DFT results

LiAlSiGeO6 in P2, No. 3, biaxially strained by +1% in the (010) plane by HSE06 -> calculated band gap 6.25 eV
ScCr2B6 in P6/mmm, No. 191 by r2SCAN+rVV10 -> calculated band gap 0.00 eV
V2WO8 in P1, No. 1 by r2SCAN -> calculated band gap 0.64 eV
Mg7CuO8 in P4/mmm, No. 123 by r2SCAN+rVV10 -> calculated band gap 0.00 eV
Bi2SO5 in Cm, No. 8, under 5 GPa by HLE17 -> calculated band gap 2.94 eV
BeZnSe2 in Cm, No. 8, uniaxially strained by +0.8% along [010] by HSE06 -> calculated band gap 3.49 eV
tetragonal perovskite potassium metaniobate, biaxially strained by +1% in the (110) plane by DD-RSH-CAM -> calculated band gap 3.81 eV
Sr2Ni3Ag4 in Fmmm, No. 69 by HSE12 -> calculated band gap 0.00 eV
SnPtS4 in Imma, No. 74 by SG4 -> calculated band gap 0.71 eV
Rb2MgMnF6 in P4/mmm, No. 123, biaxially strained by +1% in the (001) plane by DSH (remark: not the ground state) -> calculated band gap 9.23 eV
hexagonal close-packed lutecium, uniaxially strained by -0.75% along [11-20] by HSE06 -> calculated band gap 0.00 eV; vs expt.: unstrained Lu (P63/mmc): band gap = 0 eV (a metal, no gap)
Cd2Be4Se3Te3 in P3m1, No. 156 by HSE06 -> calculated band gap 1.26 eV